Simulation summary

[r²SCAN+rVV10] In2O3(111) (bixbyite, hydroxylated, 3.4 bridging OH/nm²), band of the symmetric Hf-Cl stretch of Cl bonded to Hf (one mode per cell) at the reacting site after the step O-H* + HfCl4 → O-HfCl3* + HCl, cell area 1.8 nm² (remark: such values missed their lab check in r2SCAN+rVV10; the product may have lower forms; less sure, as it couples to atoms that were held): harmonic normal-mode frequency = 332 cm^-1, harmonic frequency ω of the deuterated analog (D for H) = 327 cm^-1
[DFT (PBEsol)] amorphous SiO2 slab bearing 4.1 OH per square nanometer of surface, band of the scissor of CH2 bonded to C and N (mixed with the antisymmetric deformation of CH3 bonded to C; the lower in wavenumber of 2 such; one mode per cell) at the reacting site before the step O-H* + O-Hf(NEtMe)3* → (O)2Hf(NEtMe)2* + HNEtMe (earlier: Hf(NEtMe)4 binds at O-H and loses NEtMe as HNEtMe), cell area 1.5 nm² (remark: such values missed their lab check in r2SCAN+rVV10; one small patch, and a learned potential made the glass): harmonic normal-mode frequency = 1392 cm^-1
[DFT (PBEsol)] H/Ge(110) (H-capped everywhere but the reacting site), band of the Ge-P stretch of PH2 bonded to Ge (mixed with the motion of the slab's own bonds; one mode per cell) at the reacting site after the step PH3(g) → PH2* + H* (at two bonded surface atoms (bare Ge and bare Ge)), cell area 1.4 nm² (remark: the product may have lower forms): harmonic normal-mode frequency = 331 cm^-1
[HSE06 at r²SCAN's lattice] diamond cubic silicon, Te_Si–C_Si complex, charge 0, C3v symmetry, local vibrational mode: the only one, 2-fold degenerate: harmonic mode frequency ω (64-site supercell, Brillouin zone sampled at one point) = 814 cm^-1
[HSE06 at r²SCAN's lattice] zinc-blende ZnSe in F-43m, interstitial H, charge +1, C3v symmetry, local vibrational mode: the highest of 2, mainly a stretch of Se-H: harmonic mode frequency ω (64-site supercell, Brillouin zone sampled at one point) = 2413 cm^-1
[r2SCAN meta-GGA] monoclinic hafnium oxide, B_Hf, charge -1, C1 symmetry, local vibrational mode: the 3rd highest of 3, mostly of atoms other than the defect's B (remark: its lab check passed, but had no case like this): mode frequency (harmonic) = 967 cm^-1, harmonic vibrational frequency with the defect's ¹¹B replaced by ¹⁰B = 968 cm^-1
[ωB97X-D3(BJ)] gaseous HNCO⁺, doublet, cation of: isocyanic acid: ω_harm (mode 1 of 6, numbered by increasing wavenumber) = 496 cm^-1, ω_harm (mode 2 of 6, numbered by increasing wavenumber) = 523 cm^-1, ω_harm (mode 3 of 6, numbered by increasing wavenumber) = 813 cm^-1, ω_harm (mode 4 of 6, numbered by increasing wavenumber) = 1196 cm^-1, ω_harm (mode 5 of 6, numbered by increasing wavenumber) = 2138 cm^-1, ω_harm (mode 6 of 6, numbered by increasing wavenumber) = 3402 cm^-1
[HSE06 at r²SCAN's lattice] IGZO (InGaZnO4) in P2/m, O_i–Hf_In complex, Ga and Zn ordered in rows, charge +1, C1 but nearly Cs symmetry, local vibrational mode: the only one, mainly a stretch of O-O (remark: its lab check passed, but had no case like this): mode frequency (harmonic) = 1070 cm^-1
[ωB97X-D3(BJ)] gaseous W(NO), name: nitrosyltungsten (remark: a ground state's spin is unsure): ω_harm (mode 1 of 4, numbered by increasing wavenumber) = 374 cm^-1, ω_harm (mode 2 of 4, numbered by increasing wavenumber) = 376 cm^-1, ω_harm (mode 3 of 4, numbered by increasing wavenumber) = 559 cm^-1, ω_harm (mode 4 of 4, numbered by increasing wavenumber) = 1714 cm^-1
[HSE06 at r²SCAN's lattice] sapphire (alumina), H_i–C_O complex, charge +1, C1 symmetry, local vibrational mode: the 3rd highest of 3, a bend or wag of H across its bond to C: mode frequency (harmonic) = 1139 cm^-1
[rev-vdW-DF2] OH/H2O-terminated AlN(0001) (3:1 ratio, all surface Al atoms capped), band of the Al-O stretch of OH bonded to Al (mixed with the motion of the slab's own bonds; 8 modes per cell), cell area 1.0 nm² (remark: the slab has an unscreened polarization field): intensity-weighted harmonic frequency ΣI_iω_i/ΣI_i = 681 cm^-1
[r2SCAN meta-GGA] beta-silicon nitride, H_i–Al_Si complex, charge 0, C1 symmetry, local vibrational mode: the 5th highest of 5, mostly of atoms other than the defect's H, in a phonon gap (remark: its lab check passed, but had no case like this; may lie within the host's longitudinal optical band): mode frequency (harmonic) = 763 cm^-1
[r2SCAN meta-GGA] 4H-silicon carbide, C_i–Sc_Si complex, 4H polytype, charge -1, Cs symmetry, local vibrational mode: the highest of 3, mainly a stretch of C-C: mode frequency (harmonic) = 1518 cm^-1, harmonic vibrational wavenumber after ¹²C → ¹³C isotopic substitution of the defect's C = 1484 cm^-1, harmonic frequency with one ¹²C atom 1.35 Å from the defect's C replaced by ¹³C = 1495 cm^-1
[ωB97X-D3(BJ)] gaseous IrOCl2⁻, triplet, anion of: dichlorooxoiridium: ω_harm (mode 1 of 6, numbered by increasing wavenumber) = 98 cm^-1, ω_harm (mode 2 of 6, numbered by increasing wavenumber) = 102 cm^-1, ω_harm (mode 3 of 6, numbered by increasing wavenumber) = 122 cm^-1, ω_harm (mode 4 of 6, numbered by increasing wavenumber) = 321 cm^-1, ω_harm (mode 5 of 6, numbered by increasing wavenumber) = 329 cm^-1, ω_harm (mode 6 of 6, numbered by increasing wavenumber) = 979 cm^-1
[RPBE] 2H-molybdenum disulfide in P63/mmc, H_i–F_S complex, 2H polytype, at the measured lattice, charge 0, Cs symmetry, local vibrational mode: the 3rd highest of 3, a bend or wag of H across its bonds to Mo and F: mode frequency (harmonic) = 619 cm^-1
[ωB97X-D3(BJ)] gaseous GeOBr⁺, singlet, rearranged, cation of: bromooxogermanium: ω_harm (mode 1 of 3, numbered by increasing wavenumber) = 161 cm^-1, ω_harm (mode 2 of 3, numbered by increasing wavenumber) = 645 cm^-1, ω_harm (mode 3 of 3, numbered by increasing wavenumber) = 728 cm^-1
[RPBE at r²SCAN's lattice] monoclinic zirconia in P21/c, Mg_Zr–C_O complex, charge +4, at a 3-fold site of O, C1 symmetry, local vibrational mode: the 2nd highest of 3 (remark: its lab check passed, but had no case like this): mode frequency (harmonic) = 1410 cm^-1
[ωB97X-D3(BJ)] gaseous InClBr2⁻, doublet, anion of: dibromochloroindium: ω_harm (mode 1 of 6, numbered by increasing wavenumber) = 55 cm^-1, ω_harm (mode 2 of 6, numbered by increasing wavenumber) = 71 cm^-1, ω_harm (mode 3 of 6, numbered by increasing wavenumber) = 86 cm^-1, ω_harm (mode 4 of 6, numbered by increasing wavenumber) = 205 cm^-1, ω_harm (mode 5 of 6, numbered by increasing wavenumber) = 218 cm^-1, ω_harm (mode 6 of 6, numbered by increasing wavenumber) = 296 cm^-1
[ωB97X-D3(BJ)] gaseous ReBr2⁻, quintet, anion of: rhenium dibromide: ω_harm (mode 1 of 4, numbered by increasing wavenumber) = 60 cm^-1, ω_harm (mode 2 of 4, numbered by increasing wavenumber) = 61 cm^-1, ω_harm (mode 3 of 4, numbered by increasing wavenumber) = 209 cm^-1, ω_harm (mode 4 of 4, numbered by increasing wavenumber) = 250 cm^-1